First-principles data

Crystal & Symmetry & Theory & Remark & Result \\
\hline
SrCaSn$_2$N$_4$ & P4mm & PBEsol & doubtful & mean high-frequency relative permittivity 6.961; directionally averaged long-wavelength refractive index 2.638 \\
LiNbRhGa & F-43m & PBEsol & doubtful & mean high-frequency relative permittivity 25.99; directionally averaged long-wavelength refractive index 5.098 \\
Sr$_2$MgTeO$_6$ & C2/m & r2SCAN+D3(BJ)-ATM & - & mean high-frequency relative permittivity 3.457; directionally averaged long-wavelength refractive index 1.859 \\
Ga$_2$Al$_2$P$_3$Sb & Cm & PBEsol & doubtful & mean high-frequency relative permittivity 10.85; directionally averaged long-wavelength refractive index 3.293 \\
K$_2$PdTe$_2$ & Immm & r²SCAN & doubtful & mean high-frequency relative permittivity 6.985; directionally averaged long-wavelength refractive index 2.643 \\
Mg$_4$BiSbAs$_2$O$_{12}$ & Amm2 & r2SCAN+D4 & - & mean high-frequency relative permittivity 3.399; directionally averaged long-wavelength refractive index 1.844 \\
CsRbCa$_2$Sb$_2$ & P4mm & PBEsol & - & mean high-frequency relative permittivity 6.341; directionally averaged long-wavelength refractive index 2.518; linear birefringence (e-ray index minus o-ray index) -0.130 \\
MgHgZn2Te2Se2 & C2 & r2SCAN+D4 & - & mean high-frequency relative permittivity 7.255; directionally averaged long-wavelength refractive index 2.693 \\
BaTiN2 & I-42d, #122 & r2SCAN+D3(BJ)-ATM & - & mean high-frequency relative permittivity 6.981; directionally averaged long-wavelength refractive index 2.642; linear birefringence (e-ray index minus o-ray index) -0.137 \\
Lu$_2$ScF$_9$ & R-3 & PBEsol & - & mean high-frequency relative permittivity 2.590; directionally averaged long-wavelength refractive index 1.609; linear birefringence (e-ray index minus o-ray index) 0.004 \\
Na2InAlSeS3 & P1 & PBEsol & - & mean high-frequency relative permittivity 4.642; directionally averaged long-wavelength refractive index 2.155 \\
Cs$_6$AgAu$_3$I$_2$ & I4mm & r²SCAN & - & mean high-frequency relative permittivity 4.477; directionally averaged long-wavelength refractive index 2.116 \\